{"formula": "V_OH defect (one H inside an O vacancy) in a-In-Ga-Mg-O with In:Ga:Mg = 1:1:1", "case": "E_F = CBM, chemical-potential references ½O2, ½H2", "xc": "r2SCAN meta-GGA", "remark": "a learned potential made the glass; not checked against measurements; some of its traps are shallow in r2SCAN, and may ionise in a larger cell", "std. dev. of formation energy over sites, q = -1 [eV]": 0.55}
{"formula": "oxygen vacancy in amorphous indium–magnesium–zinc oxide (In:Mg:Zn atomic ratio 3:1:2)", "case": "Fermi level at the conduction band edge, relative to ½O2", "xc": "HISS", "remark": "a learned potential made the glass; not checked against measurements", "std. dev. of formation energy over sites, q = +2 [eV]": 0.81}
{"formula": "interstitial Cl in amorphous In-Ga-Zn oxide (In:Ga:Zn = 5:1:6)", "case": "Fermi level at the conduction band minimum, against ½Cl2", "xc": "HSE06 hybrid DFT", "remark": "a learned potential made the glass; not checked against measurements", "std. dev. of formation energy over sites, q = -1 [eV]": 0.29}
{"formula": "hydrogen interstitial (H_i) in a-In-Ga-Sn-O with In:Ga:Sn = 1:1:1", "case": "Fermi level at the conduction band edge, relative to ½H2", "xc": "HISS", "remark": "a learned potential made the glass; not checked against measurements", "std. dev. of formation energy over sites, q = +1 [eV]": 0.36, "width (standard deviation) of the distribution of formation energies over sites for charge -1 (hydride centers only at -1) [eV]": 0.36}